Simulation summary

| Formula | Space group | Method | Superconducting temperature at other mu star (0.10) [K] | Superconducting temperature at other mu star (0.16) [K] |
|---|---|---|---|---|
| B19 WIr | - | PBEsol+SOC | 0.93 | 0.14 |
| Ba2Mg16Al | R3m | r²SCAN | 0.00 | 0.00 |
| hcp Hf | - | r²SCAN | 0.47 | 0.00 |
| ordered Mg<sub>0.75</sub>Zn<sub>0.25</sub>Pd | I4/mmm, tetragonal | r²SCAN | 0.00 | 0.00 |
| Ta<sub>2</sub>Nb<sub>3</sub>Mo<sub>2</sub> | R-3m, rhombohedral | r²SCAN | 5.3 | 2.5 |
| Pt<sub>5</sub>TlSi | P4/mmm, tetragonal | PBEsol+SOC | 0.28 | 0.00 |
| SrMg<sub>2</sub>Pt | Cmcm, orthorhombic | r²SCAN | 0.32 | 0.00 |
| V<sub>3</sub>Rh | Pm-3n, cubic | r²SCAN | 0.00 | 0.00 |